We ran scalar-relativistic Hartree-Fock on a free pair of neutral niobium and indium atoms (lowest unrestricted SCF solution located) (remark: unlike r2SCAN's) and found that its net number of unpaired spins at a separation of 1.1 Å is 4, its net number of unpaired spins at a separation of 1.2 Å is 4, its net number of unpaired spins at a separation of 1.3 Å is 4, its net number of unpaired spins at a separation of 1.4 Å is 4, its net number of unpaired spins at a separation of 1.5 Å is 4 and its net number of unpaired spins at a separation of 1.8 Å is 6.
When an As dangling bond with three Ga back bonds close to the interface of HfO2 on (110) GaAs (1.1 Å deep in GaAs from interface 2, the bottom (110) face of GaAs in contact with HfO2) is calculated with HSE06 hybrid DFT (remark: one site in one model; this method failed its lab check on Si and SiC), the U_eff (q = 0) is 0.72 eV.
When interstitial O in hexagonal La2O3 in P-3m1 (charge +1, spin 1/2, about Ci symmetry, nucleus: La with 7 O at 2.36 to 2.73 Å, 4.73 Å from the atom with the most spin, mean of 2 alike) is calculated with DD-PBE0 on HSE06 geometries (remark: this charge is never the stable one), the site spin magnetisation (Voronoi-cell integration) is 0.000 electrons.
When the reaction of SiH2Cl2 with (CH3)3CNH2 to form SiHCl2NHC(CH3)3 and H2 in the gas phase is calculated with transition-state theory with Eckart tunneling on ωB97M-V//ωB97X-D3(BJ) (remark: this method missed its lab check on rates), the log10 k_HPL at 100 °C (k in cm³/molecule/s) is -32.8, the log10 k_HPL at 200 °C (k in cm³/molecule/s) is -29.3, the log10 k_HPL at 300 °C (k in cm³/molecule/s) is -26.9 and the log10 k_HPL at 400 °C (k in cm³/molecule/s) is -25.1.
We ran r2SCAN+rVV10 on the reaction Si-C + NH3 → Si-NH2 + H-C of one molecule with one Si-C bond in hydrogenated amorphous silicon carbonitride (a-SiCN:H, 21 at.% H, Si46N32C26H28 cell) (at a representative 1.91 Å Si–C bond, with the attacked Si coordinated by 2 N and 2 C, and the leaving C by 4 Si at 98°, 118° and 137° to that bond) (remark: this method missed its lab check on reaction energies; the glass is a bond-switching model; other bonds change too; this glass's gap and easiest reactions may be those of defects) and found that its energy change on reaction, starting from the free gas and the gas-free glass (negative when favoured) is 0.82 eV.
We ran r2SCAN meta-GGA on the complex formed by H at an interstitial site and a Ga vacancy in InGaZnO4 in P2/m (Ga and Zn ordered in rows, charge -2, Cs symmetry, atom: the defect's H, with 1 O as neighbours) and found that its H...O separation to the closest acceptor toward which the O-H bond is directed is 2.07 Å, its D···A distance (O–H···O, nearest acceptor faced by the bond) is 2.91 Å and its O-H···O angle to the nearest acceptor that the O-H bond points toward is 142 deg.
When ferroelectric orthorhombic (Pca2_1) HfO2 with 4.69% uncompensated oxygen vacancies (per O site) (fully relaxed (zero stress), Hf32O61 supercell, single ferroelectric domain, Voigt axes 1 ∥ long lattice vector and 3 ∥ P counted from fluorite) is calculated with HSE06 hybrid DFT (remark: not checked against measurements), the C44 is 98 GPa, the C55 is 92 GPa and the C66 is 135 GPa.
We ran LAK on r2SCAN geometries on a Zn atom (bonded to 4 O at 1.95 to 2.09 Å) in amorphous InZnO_x (In/Zn = 1/3) (defect-free, melt-quenched sample 1) (remark: such values missed their lab check; a learned potential made the glass) and found that its ⁶⁷Zn NMR quadrupolar coupling parameter C_Q is 22.5 MHz.
We ran B3LYP-D4/C-PCM on the fifth transition state in the aqueous cleavage of the Si-N bond of Si(NH2)3-NHSiH3 (a cluster model of silicon nitride) by H3PO4 with H3O⁺ (3 further explicit waters, etchant at 1 mol/L, its parts already together, associative path; at this point: H transfer) and found that its Si–N distance to the leaving group is 1.843 Å and its abs(ν_imag) is 554 cm^-1.
When AlMe2(OiPr) adsorbed on Mo(110), with half a layer of O in threefold hollows (2×1) (molecular adsorption, coverage 0.89 nm⁻²) is calculated with r2SCAN+rVV10 (remark: at best metastable, as a reacted form is lower in r2SCAN+rVV10), the shortest O_ads–Mo_surf bond distance is 2.29 Å, the shortest Al_ads–O_surf bond distance is 1.85 Å, the largest change in d(Al–O) from the free to the adsorbed molecule is 0.213 Å, the largest change in d(C–O) from the free to the adsorbed molecule is 0.071 Å and the largest change in d(Al–C) from the free to the adsorbed molecule is 0.016 Å.
When Au on Zr's site in amorphous Zr61Ni39 (mean over sites) is calculated with PBEsol on r2SCAN geometries (remark: not checked against measurements; a learned potential made the glass; only 1 site gave a value; sites were chosen for an easy hop of the host's atom), the migration barrier into a neighboring Zr vacancy is 1.72 eV.
When P on Si's site next to a vacancy of C in 4H-SiC in P63mc (4H polytype, charge 0, spin 1/2, on the quasi-cubic site of C and the quasi-cubic site of Si, about Cs symmetry, nucleus: Si with 3 C at 1.89 Å, with the most spin) is calculated with PBEsol on HSE06 geometries (remark: the isotropic part lacks core polarization), the ²⁹Si isotropic hyperfine coupling constant is -373 MHz and the anisotropic ²⁹Si hyperfine constant b (A∥ = a + 2b) is -42.6 MHz.
When gaseous CH2FBr⁻ (doublet, in loosely held pieces, anion of: bromofluoromethane) is calculated with ωB97X-D3(BJ), the zero-point energy is 0.692 eV, the smallest harmonic wavenumber is 46 cm^-1 and the highest harmonic frequency ω_max is 3276 cm^-1.
We ran ωB97M-V/SMD//B3LYP-D4 with 12 explicit outer waters plus a DLPNO-CCSD(T) correction found without them on the aqueous equilibrium [VO(O2)2(H2O)]⁻ + H2O2 ⇌ [VO(H2O2)(O2)2]⁻ + H2O (ligand, in any protonation state: peroxide) (remark: not checked against measurements, and ωB97M-V/SMD's mean absolute error on binding constants is 1.8 log units) and found that its log_10 K (25 °C) is -4.4.
When the NH2⁻ + CrO2(NH2) fragmentation channel in DEA to gaseous CrO2(NH2)2 is calculated with ωB97M-V//ωB97X-D3(BJ) (remark: not checked against measurements; unsure, as CCSD(T) disagrees; the double hybrid and the other functionals disagree; a structure keeps a stray imaginary mode), the thermodynamic threshold energy at 0 K is 1.82 eV.
We ran transition-state theory on r2SCAN+rVV10 on the reaction MoOCl4 → MoOCl3* + Cl* at a full inhibitor layer of butylphosphonic acid (bound by BuPO3H2 → PC4H10O3* + ½ H2; 5.4 per nm²) on clean tungsten (110) surface (1.48 nm² supercell, gas pressure 10 Pa) (remark: not checked against measurements; each molecule is taken to wait as the bound ion; from a constrained structure, not a true saddle; includes a rearrangement of the surface; the inhibitors move aside, over an unknown barrier; the top may be a constrained point on the way into the layer; with estimated vibrations) and found that its base-10 logarithm of the reverse rate coefficient in s⁻¹ at 400 °C is 11.5.